Computed values

Cu5Zn (P-62m) / r²SCAN / perceptual lightness L*: 89 / CIE 1976 a* coordinate: 1 / CIELAB yellow-blue coordinate b*: 7 / C*_ab: 7
La₅RuPt₂ intermetallic (C2/m) / r²SCAN / perceptual lightness L*: 76 / CIE 1976 a* coordinate: 2 / CIELAB yellow-blue coordinate b*: 4 / C*_ab: 5
La3Mg3Ga8 (Immm) / r²SCAN / perceptual lightness L*: 82 / CIE 1976 a* coordinate: 1 / CIELAB yellow-blue coordinate b*: -1 / C*_ab: 2
Ta3B4 (Immm) / r²SCAN / perceptual lightness L*: 77 / CIE 1976 a* coordinate: 3 / CIELAB yellow-blue coordinate b*: 3 / C*_ab: 5